1. Re$_{2}$P deposited on Ge(100): r2SCAN with HSE06 band edges (remark: this method failed its lab check) n-type Schottky barrier height 0.61 eV, p-type Schottky barrier height 0.05 eV
2. LaPd$_{5}$ deposited on ZnO(0001): r2SCAN with HSE06 band edges (remark: this method failed its lab check) n-type Schottky barrier height -1.46 eV, p-type Schottky barrier height 3.96 eV
3. GaN covered by a-Ca$_{0.7}$Hf$_{0.3}$O$_{1.3}$: r2SCAN with hybrid band edges (remark: a learned potential made the glass; this method failed a lab check: barrier for electrons) electron barrier height 1.597 eV
4. CsCl-type NdZn(110)/tetragonal ZnF$_{2}$(100) stack: r2SCAN+rVV10 with HSE06 band edges (remark: this method failed a lab check: a barrier's change between two metals on one substrate; 4f levels left out) n-type Schottky barrier height 0.43 eV, p-type Schottky barrier height 5.73 eV
5. cubic FeCo(110)/hexagonal WSe$_{2}$(0001) stack: r2SCAN+rVV10 with HSE06 band edges (remark: this method failed a lab check: a barrier's change between two metals on one substrate) n-type Schottky barrier height 0.61 eV, p-type Schottky barrier height 0.80 eV
6. NiSi$_{2}$ deposited on AlGaN$_{2}$(10-10): r2SCAN with HSE06 band edges (remark: this method failed its lab check) n-type Schottky barrier height 1.60 eV, p-type Schottky barrier height 2.58 eV
7. bixbyite-structured Y$_{2}$O$_{3}$(110)–Ni(111) interface: r2SCAN+rVV10 with HSE06 band edges n-type Schottky barrier height 2.43 eV
8. Pb on AlGaN2(000-1): r2SCAN with HSE06 band edges (remark: this method failed its lab check) n-type Schottky barrier height 2.18 eV, p-type Schottky barrier height 2.01 eV
9. HfRu on 6H-SiC(000-1): r2SCAN with HSE06 band edges (remark: this method failed its lab check) n-type Schottky barrier height 1.23 eV, p-type Schottky barrier height 1.67 eV
10. Si covered by a-Y$_{0.7}$La$_{0.3}$O$_{1.09}$N$_{0.27}$: r2SCAN with hybrid band edges (remark: a learned potential made the glass; this method failed its lab check) electron barrier height 1.374 eV, hole barrier height 1.248 eV
11. Pt$_{3}$In deposited on GaN(000-1): r2SCAN with HSE06 band edges (remark: this method failed its lab check) n-type Schottky barrier height 1.92 eV, p-type Schottky barrier height 1.23 eV
12. Co(0001) on Ta3N5(011) (pseudobrookite structure): r2SCAN+rVV10 with HSE06 band edges n-type Schottky barrier height 0.17 eV
13. HfPd$_{3}$ deposited on 6H-SiC(000-1): r2SCAN with HSE06 band edges (remark: this method failed its lab check) n-type Schottky barrier height 1.05 eV, p-type Schottky barrier height 1.86 eV
14. zircon-structured HfSiO$_{4}$(100)–Cd(0001) interface: r2SCAN+rVV10 with HSE06 band edges n-type Schottky barrier height 2.06 eV
15. TiO2-terminated cubic perovskite-structured BaTiO$_{3}$(001)–Ag(111) interface: r2SCAN+rVV10 with HSE06 band edges n-type Schottky barrier height 0.10 eV
16. M′-fergusonite-structured YTaO$_{4}$(010)–Nb(110) interface: r2SCAN+rVV10 with HSE06 band edges n-type Schottky barrier height 1.09 eV
17. Er$_{3}$Si$_{5}$ deposited on AlGaN$_{2}$(0001): r2SCAN with HSE06 band edges (remark: this method failed its lab check; 4f levels left out) n-type Schottky barrier height 1.29 eV, p-type Schottky barrier height 2.89 eV
18. ZrSi deposited on Si(111), with segregated S: r2SCAN with HSE06 band edges (remark: this method failed its lab check) n-type Schottky barrier height 0.40 eV, p-type Schottky barrier height 0.72 eV
19. Mg(0001) on NaCl(110) (rock salt structure): r2SCAN+rVV10 with HSE06 band edges n-type Schottky barrier height 2.06 eV
20. AgZn deposited on 4H-SiC(000-1): r2SCAN with HSE06 band edges (remark: this method failed its lab check) n-type Schottky barrier height 2.67 eV, p-type Schottky barrier height 0.47 eV
21. hexagonal La(0001)/cubic C(111) stack: r2SCAN+rVV10 with HSE06 band edges (remark: this method failed a lab check: a barrier's change between two metals on one substrate) n-type Schottky barrier height 4.07 eV, p-type Schottky barrier height 1.23 eV
22. ilmenite-structured MgTiO$_{3}$(10−14)–In(101) interface: r2SCAN+rVV10 with HSE06 band edges n-type Schottky barrier height 0.97 eV
23. ZrB$_{12}$ deposited on Ge(111): r2SCAN with HSE06 band edges (remark: this method failed its lab check) n-type Schottky barrier height 0.58 eV, p-type Schottky barrier height 0.07 eV
24. Sb in place of Si at the interface of Al(001) on Si(001), 1.69×10¹⁴ per cm²: hybrid DFT (HSE06) (remark: a lone dopant may differ; an idealized interface; the same calculation in r2SCAN failed its lab check) n-type Schottky barrier Φ$_{Bn}$ 0.68 eV, barrier height for hole injection from the contact 0.47 eV
25. 4H-SiC covered by a-GeSiO$_{4}$: r2SCAN with hybrid band edges (remark: a learned potential made the glass; this method failed a lab check: barrier for electrons) electron barrier height 1.186 eV
26. TaN deposited on AlSb(110): r2SCAN with HSE06 band edges (remark: this method failed a lab check: a barrier's change between two contacts on one III–V crystal; this method failed a lab check: a barrier's change between two nitrides or other such compounds on Si or Ge) n-type Schottky barrier height 1.33 eV, p-type Schottky barrier height 0.24 eV
27. YAs on SiGe(110): r2SCAN with HSE06 band edges (remark: this method failed its lab check) n-type Schottky barrier height 0.62 eV, p-type Schottky barrier height 0.41 eV
28. PtTe deposited on ZnS(110): r2SCAN with HSE06 band edges (remark: this method failed its lab check) n-type Schottky barrier height 1.81 eV, p-type Schottky barrier height 1.55 eV
29. tetragonal TiAl$_{3}$(101)/trigonal MgI$_{2}$(0001) stack: r2SCAN+rVV10 with HSE06 band edges (remark: this method failed a lab check: a barrier's change between two metals on one substrate) n-type Schottky barrier height 1.15 eV, p-type Schottky barrier height 2.98 eV
30. tetragonal ZrAl$_{3}$(001)/tetragonal AlGaAs$_{2}$(001) [zincblende (100)] stack: r2SCAN+rVV10 with HSE06 band edges (remark: this method failed a lab check: a barrier's change between two metals on one substrate) n-type Schottky barrier height 1.32 eV, p-type Schottky barrier height 0.43 eV
31. Ta$_{3}$Au deposited on c-BN(110): r2SCAN with HSE06 band edges (remark: this method failed its lab check) n-type Schottky barrier height 3.03 eV, p-type Schottky barrier height 2.75 eV
32. Ba(110) on Nb2O5(111) (B-type pentoxide structure): r2SCAN+rVV10 with HSE06 band edges n-type Schottky barrier height 0.27 eV